* Ir3Pd2Cu [P-3m1], at 3 GPa: LDA density of states within about 0.2 eV of the Fermi level 1.370 states/eV per atom
* Pt7Cu [Fm-3m]: HSE12 density of states within about 0.2 eV of the Fermi level 0.599 states/eV per atom
* Ta6V2Au [Immm]: HSE06 formation energy -0.05 eV per atom
* As8S9 [R-3m]: HSE06+D3(BJ) calculated smallest direct gap 0.435 eV
* Li2NiBr5 [Cm], -1.6% (010) biaxial strain: PBEsol lattice constant a 9.833 Å, lattice constant b 8.949 Å, lattice constant c 5.174 Å, density 4.049 g/cm³, mean distance to the nearest neighbour 2.437 Å, shortest distance from Li to its first shell of neighbours 2.585 Å
* Au2InAsSe4 [I-4]: PET-OMat-S (machine-learned potential) (remark: without LO-TO splitting) highest zone-center phonon frequency 180 cm⁻¹
* ordered CsAl0.5In0.5C2O6 [P-1], in the Cs2AlGaC4O12 lattice: HSE06 calculated band gap 5.89 eV
* Sc2FeAl4Si2 [I4/mmm]: SevenNet-l3i5 (machine-learned potential) bulk modulus 101 GPa
* BaPbTeO6 [P312]: HSE06 (remark: doubtful) hole mass (harmonic mean over directions) 6.837 m_e
* ordered In0.6Al0.4As0.2Sb0.8 [Imm2]: PBEsol onset of strong absorption (10 per μm) 1.410 eV, reflectance at 589 nm 42.30 %, refractive index at 589 nm 4.113, extinction coefficient at 589 nm 1.540, refractive index at 193 nm 0.717, extinction coefficient at 193 nm 2.119
* GaAl4BAs6 [P3m1]: PET-MAD-S 1.6 (machine-learned potential) lowest optical phonon at the zone centre (negative if imaginary) 44.88 cm⁻¹
* Ba2AuO2Br [R-3m]: SevenNet-0 (machine-learned potential) elastic constant C44 5.69 GPa, Poisson's ratio (Hill average) 0.384, longitudinal speed of sound in a polycrystal 3.208 km/s, transverse speed of sound in a polycrystal 1.394 km/s, elastic Debye temperature 154.1 K
* Li2SnBr6 [P-31m]: r²SCAN+D3(BJ) formation energy -1.42 eV per atom
* Fe6CdSi [R-3m], FM spin arrangement: PBEsol volume 11.9 Å³ per atom
* RbKAgAs [P21/m]: PET-OMat-S (machine-learned potential) volume 32.9 Å³ per atom
* In2Ga3P4As [Cm], at 6 GPa: evGW@r²SCAN calculated band gap 1.99 eV
* Ni2VTaO6 [R3]: HSE12 volume 10.4 Å³ per atom
* ordered Sc0.6In0.2Ga0.2N [Imm2], -1.5% (001) biaxial strain: HSE06 volume 11.0 Å³ per atom
* C8H12S4 [P-1], at 1 GPa: r²SCAN+D3(BJ) hole mass (harmonic mean over directions) 2.045 m_e
* FeInF6 [R-3m]: HISS (remark: not the ground state; doubtful) calculated band gap 3.79 eV
* Ir3Fe [P63/mmc]: r²SCAN (remark: not the ground state) net magnetic moment 0.80 μB per atom
* SiBiSe3 [R-3]: B1WC calculated band gap 1.49 eV
* ordered MoSe1.5Te0.5 [R3m]: rVV10 volume 22.5 Å³ per atom
* NaBaLaBr6 [P3]: PBEsol (remark: doubtful) hole mass (harmonic mean over directions) 0.815 m_e
* Ag4Pb [R-3m]: BEEF-vdW volume 21.6 Å³ per atom
* ScSeCl7 [P1]: SG4 calculated band gap 2.95 eV
* titanium diboride [R-3m]: HSE06 calculated band gap 0.00 eV [measured: TiB2 (phase not stated): band gap 0 eV (a metal, no gap)]
* HfZr2S2Te3Se [Cm], ordered Cm structure with 38% unlike-atom pairs: PET-MAD-S 1.6 (machine-learned potential) (remark: doubtful: it includes the strain energy of another functional's geometry) energy relative to the Cm order with 44% unlike pairs -4.811 meV/atom
* Nb11W [Immm]: r²SCAN volume 17.8 Å³ per atom
* FePtAuCu [I-4m2]: EAM (force field) volume 13.4 Å³ per atom
* rock-salt SnSb [Fm-3m]: vdW-DF-C09 bulk modulus 56 GPa
* sodium hydride [P63mc], in the AgH lattice: PBEsol lowest optical phonon at the zone centre (negative if imaginary) -63.14 cm⁻¹